Computed values

Formula & Symmetry & System & Method & Surface energy [J/m²] \\
\hline
Ta2O5 & Pmmn & (010) surface, 13.0 Å film & PET-MAD-S 1.6 (machine-learned potential) & 0.8 \\
NiAs-type FeTe & - & (10$\bar{1}$0)-oriented surface, 3.6 Å thick film & DFT (PBE) & 0.5 \\
MgScAlO$_{4}$ & R3m & (11$\bar{2}$0)-oriented surface, 4.9 Å thick film & DFT (PBE) & 1.3 \\
IrCuAl$_{4}$ & I422 & (100)-oriented surface, 6.0 Å thick film & DFT (PBEsol) & 1.7 \\